Calculated properties

compound	symmetry	functional	result
Zr4IrN2	Cmcm	r2SCAN	states at Fermi level with spin-orbit coupling 0.41 per eV per atom; cohesive energy with spin-orbit coupling 6.92 eV/atom
UNi4P2	#136	r2SCAN	states at Fermi level with spin-orbit coupling 0.77 per eV per atom